First-principles data

GaSb in I-4m2, (100) surface, 16.4 Å film / DFT-PBEsol / surface energy σ: 0.48 J/m^2
ScInO$_{3}$ (100) surface in C2/m, 17.2 Å slab / DFT (LDA) / electron affinity (EA): 4.32 eV
YLu3Ni4Sb4 in P-43m / DFT-r2SCAN / mean atomic volume: 20.4 Å3/atom
Ir$_{3}$Te$_{4}$Se$_{4}$ in P-1, P substituting for Se ($\mathrm{P_{Se}}$) (3-fold site), 1 out of 12 / SevenNet-0 (machine-learned potential) / substitutional energy: -0.18 eV